Calculated properties

Ga1 Ir2 Y4 in R-3m, No. 166; r2SCAN meta-GGA; reflectivity (450 nm) 37 %; reflectivity (550 nm) 43 %; reflectivity (633 nm) 44 %; reflectivity (650 nm) 46 %
Co1 Si2 Sr1 in Cmcm, No. 63; r2SCAN meta-GGA; reflectivity (450 nm) 35 %; reflectivity (550 nm) 37 %; reflectivity (633 nm) 42 %; reflectivity (650 nm) 44 %
Mn1 Ti2 in I4/mmm, No. 139; r2SCAN meta-GGA; reflectivity (450 nm) 57 %; reflectivity (550 nm) 56 %; reflectivity (633 nm) 54 %; reflectivity (650 nm) 55 %
Al1 Ga5 Rh6 in Immm, No. 71; r2SCAN meta-GGA; reflectivity (450 nm) 47 %; reflectivity (550 nm) 44 %; reflectivity (633 nm) 42 %; reflectivity (650 nm) 42 %
Au2 Ca2 Sn1 in Immm, No. 71; r2SCAN meta-GGA; reflectivity (450 nm) 58 %; reflectivity (550 nm) 63 %; reflectivity (633 nm) 68 %; reflectivity (650 nm) 69 %
D03 TaW₃; r2SCAN meta-GGA; reflectivity (450 nm) 52 %; reflectivity (550 nm) 51 %; reflectivity (633 nm) 59 %; reflectivity (650 nm) 61 %
B4 Ir1 Mg1 in Pbam, No. 55; r2SCAN meta-GGA; reflectivity (450 nm) 35 %; reflectivity (550 nm) 39 %; reflectivity (633 nm) 38 %; reflectivity (650 nm) 37 %
Cu1 Pt2 Rh1 in R-3m, No. 166; r2SCAN meta-GGA; reflectivity (450 nm) 70 %; reflectivity (550 nm) 73 %; reflectivity (633 nm) 74 %; reflectivity (650 nm) 75 %
4H-niobium(IV) selenide in P-6m2, No. 187; r2SCAN+rVV10; reflectivity (450 nm) 40 %; reflectivity (550 nm) 35 %; reflectivity (633 nm) 32 %; reflectivity (650 nm) 32 %
Ca3PtIn3Si2 in P-62m; r2SCAN meta-GGA; reflectivity (450 nm) 57 %; reflectivity (550 nm) 54 %; reflectivity (633 nm) 52 %; reflectivity (650 nm) 51 %
Co1 Ga1 V1 in P6₃/mmc, No. 194; r2SCAN meta-GGA; reflectivity (450 nm) 49 %; reflectivity (550 nm) 61 %; reflectivity (633 nm) 67 %; reflectivity (650 nm) 67 %
Au2 Li1 in Cmcm, No. 63; r2SCAN meta-GGA; reflectivity (450 nm) 54 %; reflectivity (550 nm) 71 %; reflectivity (633 nm) 71 %; reflectivity (650 nm) 71 %
C1 Se3 Ta3 in R-3, No. 148; r2SCAN+rVV10; reflectivity (450 nm) 43 %; reflectivity (550 nm) 43 %; reflectivity (633 nm) 43 %; reflectivity (650 nm) 43 %
Fe3 Mn1 Rh4 in P4/mmm, No. 123; r2SCAN meta-GGA; reflectivity (450 nm) 60 %; reflectivity (550 nm) 61 %; reflectivity (633 nm) 57 %; reflectivity (650 nm) 57 %
Ca1 Pt2 Sn4 Sr1 in Amm2, No. 38; r2SCAN meta-GGA; reflectivity (450 nm) 50 %; reflectivity (550 nm) 49 %; reflectivity (633 nm) 47 %; reflectivity (650 nm) 47 %
Ir1 Pd1 Re6 in P-6m2, No. 187; r2SCAN meta-GGA; reflectivity (450 nm) 59 %; reflectivity (550 nm) 54 %; reflectivity (633 nm) 55 %; reflectivity (650 nm) 55 %
Ag1 Rh5 Zn6 in Immm, No. 71; r2SCAN meta-GGA; reflectivity (450 nm) 53 %; reflectivity (550 nm) 55 %; reflectivity (633 nm) 55 %; reflectivity (650 nm) 55 %
Hf6 In5 Ta1 in Cmmm, No. 65; r2SCAN meta-GGA; reflectivity (450 nm) 51 %; reflectivity (550 nm) 51 %; reflectivity (633 nm) 51 %; reflectivity (650 nm) 51 %
Au4 Nb1 Ta1 in Cmmm, No. 65; r2SCAN meta-GGA; reflectivity (450 nm) 50 %; reflectivity (550 nm) 47 %; reflectivity (633 nm) 64 %; reflectivity (650 nm) 66 %
Hf1 Ir1 O6 Sr2 in Fm-3m, No. 225; r2SCAN meta-GGA; reflectivity (450 nm) 15 %; reflectivity (550 nm) 12 %; reflectivity (633 nm) 10 %; reflectivity (650 nm) 10 %
C1 P2 Ti6 in P-62m, No. 189; r2SCAN meta-GGA; reflectivity (450 nm) 41 %; reflectivity (550 nm) 59 %; reflectivity (633 nm) 62 %; reflectivity (650 nm) 61 %
SrScAu2Ga2 in P-3m1; r2SCAN meta-GGA; reflectivity (450 nm) 44 %; reflectivity (550 nm) 51 %; reflectivity (633 nm) 51 %; reflectivity (650 nm) 52 %
Cr1 Mn1 Zr1 in Imma, No. 74; r2SCAN meta-GGA; reflectivity (450 nm) 52 %; reflectivity (550 nm) 56 %; reflectivity (633 nm) 54 %; reflectivity (650 nm) 54 %
As2 Mg1 Ni2 in C2/m, No. 12; r2SCAN meta-GGA; reflectivity (450 nm) 46 %; reflectivity (550 nm) 47 %; reflectivity (633 nm) 49 %; reflectivity (650 nm) 49 %
Ca3 Mg1 Rh1 in C2/m, No. 12; r2SCAN meta-GGA; reflectivity (450 nm) 54 %; reflectivity (550 nm) 56 %; reflectivity (633 nm) 60 %; reflectivity (650 nm) 61 %
CuPtTe4 in P2/m; r2SCAN+rVV10; reflectivity (450 nm) 68 %; reflectivity (550 nm) 70 %; reflectivity (633 nm) 71 %; reflectivity (650 nm) 72 %
Cu1 Ge2 Mn1 Y1 in I-4m2, No. 119; r2SCAN meta-GGA; reflectivity (450 nm) 43 %; reflectivity (550 nm) 46 %; reflectivity (633 nm) 48 %; reflectivity (650 nm) 49 %
Cu2 Sc3 Zn9 in Immm, No. 71; r2SCAN meta-GGA; reflectivity (450 nm) 46 %; reflectivity (550 nm) 55 %; reflectivity (633 nm) 68 %; reflectivity (650 nm) 69 %
Ca2Pt3AlSi4 in P-4m2; r2SCAN meta-GGA; reflectivity (450 nm) 34 %; reflectivity (550 nm) 48 %; reflectivity (633 nm) 59 %; reflectivity (650 nm) 60 %
Ca1 Hf1 Mg14 in P4/mmm, No. 123; r2SCAN meta-GGA; reflectivity (450 nm) 78 %; reflectivity (550 nm) 77 %; reflectivity (633 nm) 77 %; reflectivity (650 nm) 78 %
Ba1 Cu2 in I4₁/amd, No. 141; r2SCAN meta-GGA; reflectivity (450 nm) 43 %; reflectivity (550 nm) 55 %; reflectivity (633 nm) 64 %; reflectivity (650 nm) 64 %
Ge4 Pd3 in R-3m, No. 166; r2SCAN meta-GGA; reflectivity (450 nm) 60 %; reflectivity (550 nm) 59 %; reflectivity (633 nm) 59 %; reflectivity (650 nm) 60 %